First-principles data

With r2SCAN+rVV10//rev-vdW-DF2, we obtain for adsorbed HCO on Ru(0001) with preadsorbed C2H5 at 4.9 per nm² (1.02 nm² cell) (remark: the same calculation in rev-vdW-DF2 missed its lab check on clean surfaces; an adsorbed state may be short-lived; the layer has a lower arrangement that the search missed; the search may have missed a lower arrangement of the layer) a ΔΔE_ads vs. clean surface (positive = weaker binding) of 0.06 eV.

With r2SCAN+rVV10//rev-vdW-DF2, we obtain for Rh(Me-amd)(CO)2 adsorbed on Rh(111) precovered with 15.9 Zn per nm² (1.57 nm² cell, Me-amd: N,N'-dimethylacetamidinate) (remark: the same calculation in rev-vdW-DF2 missed its lab check on clean surfaces; a ligand is bound by another atom than usual; the slab's lower magnetic state isn't used) a ΔΔE_ads vs. clean surface (positive = weaker binding) of 2.49 eV.